DFT results

- Cu3Au-type InPt3, substitutional Au on the In site (AuIn), 1 of 8 replaced: r2SCAN lattice constant a 4.011 Å, mean distance from the doped site to its 12 nearest neighbours 2.840 Å, change in volume per atom -0.255 %
- AgBSe2 (#122), (110) surface plane, 10.0 Å thick layer: PBEsol surface energy 0.22 J/m2
- Ti6SnPb (Amm2): r2SCAN+rVV10 volume 17.9 Å³/atom
- AuPtTi (#129): HSE06 density of states within about 0.2 eV of the Fermi level 0.274 states/eV per atom
- In2Ir (#140), (101) surface plane, 10.7 Å thick layer: HSE06 density of states within about 0.2 eV of the Fermi level 0.261 states/eV per atom
- MgHg3STe3 (Amm2): PBEsol shear modulus (Hill average) 12.84 GPa, Young's modulus (Hill average) 35.03 GPa, highest zone-centre vibration of the computed cell 269.8 cm⁻¹, Poisson's ratio (Hill average) 0.364, longitudinal speed of sound in a polycrystal 2.978 km/s, transverse speed of sound in a polycrystal 1.376 km/s
- BaIrO5 (P-1), (010) surface, 11.6 Å film: HSE12s (remark: doubtful) electron affinity 5.55 eV
- ScInZnSe3 (P21/m), (010) surface, 5.8 Å film: HSE06 calculated band gap 1.68 eV
- Ge6SSe3Te2 (#1): HSE06 calculated widest gap near the Fermi level 0.805 eV, calculated gap between filled and empty levels 0.805 eV
- InZr4C2Se (#187), neutral missing In atom (VIn), 32-atom simulation cell: PBEsol density of states within about 0.4 eV of the Fermi level 0.357 states/eV per atom
- InHg2AgSe4 (#121), neutral missing In atom (VIn), supercell size: 32 atoms, reference: pure elements: PET-OMat-S (machine-learned potential) defect formation energy 3.41 eV
- In2AgNi3 (#187), substitutional Zn on the In site (ZnIn) (6-fold site), 1 of 12 replaced: r2SCAN substitution energy 0.58 eV
- SnAuSb2 (#122): r2SCAN lattice constant a 6.417 Å, lattice constant c 12.60 Å
- InPt8 (#139), (100) surface plane, 8.4 Å thick layer: HSE06 work function 5.26 eV
- arsenious oxide (#4), ultrathin sheet, number of layers: 2: LDA ionization energy 6.17 eV
- Sc4Au3In (R-3m), neutral Sc-on-Au antisite (8-fold site), 32-atom cell, from the pure elements: r2SCAN+SOC defect formation energy 2.41 eV
- Al2GaCuIr2Ti3 (#38), neutral Ga antisite on the Ir site (GaIr), supercell size: 27 atoms, reference: pure elements: SevenNet-0 (machine-learned potential) defect formation energy 1.18 eV
- BiLaNa2Te4 (#10), neutral interstitial Bi (Bi(i)), 32-atom simulation cell: HSE06 calculated gap between filled and empty levels 0.371 eV, net spin moment of the cell 1 μB, largest spin moment on one atom 0.234 μB
- Bi8AuNi3 (#148), (0001) surface plane, 7.5 Å thick layer: HSE06 (remark: doubtful: the cells may differ in a second way, such as a distortion that only some of them made, so their differences needn't come from the stated change) work function 4.23 eV
- TcKO3 (#11): r2SCAN+rVV10 calculated widest gap near the Fermi level 1.215 eV, calculated gap between filled and empty levels 1.215 eV
- V5Nb3 (#65), (010) surface plane, 11.1 Å thick layer: PBEsol density of states within about 0.2 eV of the Fermi level 1.511 states/eV per atom
- Ge5Si (P21), (001) surface, 11.8 Å film, hydrogen-capped: HSE06 electron affinity 3.57 eV
- NbYN2O (#26), (010) surface plane, 6.2 Å thick layer: r2SCAN+D3(BJ) calculated band gap 1.74 eV
- chalcopyrite copper aluminum selenide, substitutional Ir on the Cu site (IrCu), 1 of 10 replaced: r2SCAN+D3(BJ)-ATM net spin moment of the cell 2 μB, largest spin moment on one atom 1.082 μB
- RhRu15 (#38), neutral missing Ru atom (VRu) (site 1 of 11), ruthenium-rich, 48 atoms/cell: PBEsol defect formation energy 2.80 eV
- In4GaP4Sb (Cm), Se substituting for P (site 2 of 4), 1 in 12: BEEF-vdW substitution energy 0.07 eV
- Ag3SiTe4 (#31), (010) surface plane, 7.6 Å thick layer: HSE06 (remark: doubtful: it includes the strain energy of another functional's geometry) surface energy 0.11 J/m2
- NbRbI4Cl2 (#2): PBEsol hole mass (harmonic mean over directions) 0.457 m_e, shear modulus (Hill average) 5.21 GPa, Young's modulus (Hill average) 13.36 GPa, highest zone-centre vibration of the computed cell 325.9 cm⁻¹, Poisson's ratio (Hill average) 0.283, longitudinal speed of sound in a polycrystal 1.955 km/s
- CaLa2O2, (101) film, about 12 Å thick (on the ordered crystal's own axes): SOGGA work function 2.11 eV
- PbSr2 (#62), (001) surface plane, 10.1 Å thick layer: r2SCAN+SOC electron affinity 2.55 eV
- SnGe5Te6 (#8), substitutional Al on the Ge site (AlGe) (site 4 of 5), 1 of 15 replaced: HSE06 calculated widest gap near the Fermi level 0.238 eV, calculated gap between filled and empty levels 0.000 eV
- Zn2PdNi11Mo2 (#139): r2SCAN density 9.616 g/cm³, mean distance to the nearest neighbour 2.512 Å, lattice constant a 5.154 Å, lattice constant c 13.97 Å, mean distance from Pd to its 12 nearest neighbours 2.568 Å, mean distance from Ni to its 12 nearest neighbours 2.540 Å